Computed values

Crystal, Space group, Case, Functional, Remark, Highest Γ-point phonon frequency [1/cm]
NaBiTi2O6, R3, +0.8% uniaxial strain along [0001], r²SCAN, without LO-TO splitting, 815